Compound & Space group & Theory & D(EF) [per eV per atom] \\
\hline
MgPd3 & Fm-3m, cubic & r2SCAN & 0.27 \\
alpha-Np & - & r2SCAN & 1.97 \\